Fe_Al in sapphire (alumina) (1 of 16 replaced) was studied in r²SCAN (remark: doubtful: two programs disagree under PBEsol), where its total spin magnetic moment of the cell equals 5 μB and its largest local magnetic moment (spin contribution) equals 4.124 μB. the (10-10) CoNi2Cu2 surface in P-3m1, No. 164 (t_film = 8.6 Å) was studied in r²SCAN+rVV10, where its magnetization M equals 0.66 μB per atom. the (110) Sc3BiTe2 surface in I4/mmm, No. 139 (t_film = 11.7 Å) was studied in r²SCAN+SOC, where its WF equals 3.53 eV. Cs2PdH4 in P42/mnm, No. 136 was studied in PBEsol+DMFT, where its calculated band gap E_g equals 3.19 eV. Within PBEsol, the (010) RuCo2Ni2Al5 surface in Amm2, No. 38 (t_film = 4.0 Å) is found to have a ⟨d_NN⟩ of 2.438 Å, a geometric slab thickness excluding atomic radii of 2.909 Å and a shortest interatomic distance d_min of 2.395 Å. Within r²SCAN+SOC, Ir_Ru in Ti4RuAlN2 in P-6m2, No. 187 (1 of 4 replaced) (remark: doubtful: it includes the strain energy of another functional's geometry) is found to have a substitutional energy of -0.81 eV. Within HSE06, a neutral Cu-on-Y antisite in YCuSi in P-6m2 (36-atom cell, from the pure elements) (remark: doubtful: it includes the strain energy of another functional's geometry) is found to have an E_form of 3.99 eV. The (100) surface of DyCo2Ge2 in I4/mmm (3.9 Å film) was studied in PBEsol, where its ⟨d_NN⟩ equals 2.392 Å, its geometric slab thickness excluding atomic radii equals 2.749 Å and its shortest interatomic distance d_min equals 2.328 Å. YPt4Ge in Pmma, No. 51 was studied in r²SCAN, where its heat of formation equals -0.80 eV/atom. Within r²SCAN, molybdenum borocarbide in Cmcm, No. 63 is found to have a lattice constant a of 3.096 Å, a unit cell dimension b of 17.41 Å and a lattice parameter c of 3.066 Å. Ag4Cu in P4/nmm, No. 129 was studied in PET-MAD-S 1.6 (machine-learned potential), where its heat of formation equals 0.05 eV/atom. Neutral V_O (site 1 of 2) in lead zirconate in Imma, No. 74 (periodic cell with 30 atoms) was studied in HSE06, where its mean radial displacement of the defect's first coordination shell (positive outward) equals 0.021 Å and its maximum host-atom displacement equals 0.699 Å. Within PBEsol, neutral O_i in La3MnGaS7 in P63, No. 173 (24-atom cell, chemical potentials of the pure elements) (remark: not the ground state) is found to have an E_form of -0.73 eV. the (010) Hg2Zn3S2Te3 surface in Imm2, No. 44 (t_film = 8.5 Å) was studied in MS0, where its E_vac − E_VBM equals 4.80 eV. FeNiSnO4 in Imma, No. 74 was studied in HSE06, where its largest local magnetic moment (spin contribution) equals 3.625 μB. Zn_Cd in K2CaCdSb2 in P-4m2, No. 115 (1 of 4 replaced) was studied in r²SCAN+D4, where its substitutional energy equals 0.45 eV. A neutral B interstitial in LiNiH3 in Pm-3m (40-atom cell, from the pure elements) was studied in LDA (remark: doubtful: it includes the strain energy of another functional's geometry), where its E_form equals 2.56 eV. Within WC, As_Sb in Hf3Ti7Ga3Sb3 in P-62m, No. 189 (1 of 6 replaced) is found to have a D(E) averaged from about 0.4 eV below to about 0.4 eV above E_F of 0.760 states/eV per atom. Pd_Ni in TiRh2Ni in P4/mmm, No. 123 (1 of 8 replaced) was studied in HSE06, where its D(E) averaged from about 0.4 eV below to about 0.4 eV above E_F equals 0.602 states/eV per atom. Ti2Nb2C3 in C2/m was studied in r²SCAN+SOC (remark: doubtful: it includes the strain energy of another functional's geometry), where its heat of formation equals -0.87 eV/atom. Sr3Au6Zn3AlGa2 in F222, No. 22 was studied in PET-OMat-S (machine-learned potential), where its G_H equals 12.90 GPa, its Hill-averaged Young's modulus equals 36.21 GPa, its ω_max(Γ) of the simulation cell equals 228.8 cm⁻¹, its mixing energy relative to SrAu2ZnGa and SrAu2ZnAl in the I-4m2 structure equals -1.463 meV per atom, its Poisson's ratio from the Hill-averaged bulk and shear moduli equals 0.403 and its polycrystalline longitudinal sound velocity equals 2.970 km/s. the (110) L21 ScPd2Al surface (t_film = 4.5 Å) was studied in HSE06, where its D(E) averaged from about 0.2 eV below to about 0.2 eV above E_F equals 0.447 states/eV per atom. Within r²SCAN+rVV10, Au substituting for Al in CuAlTe2 in I-42d (1 in 10) (remark: doubtful) is found to have a substitutional energy of 1.72 eV. Nb2In in P21/m was studied in HSE06, where its volume per atom equals 18.9 Å^3/atom.